First-principles data

At the PBEsol level, Ba- and Nb-codoped o-HfO2 (Pca2₁), Ba at 6.25% and Nb at 12.5% of the cation sublattice (stress-free, one quasi-random Hf26Nb4Ba2O64 cell, single domain, axis 1 the long one and 3 along the polarization as counted from fluorite) (remark: not checked against measurements) shows a stiffness matrix element C44 of 83 GPa, a stiffness matrix element C55 of 75 GPa and a stiffness matrix element C66 of 105 GPa.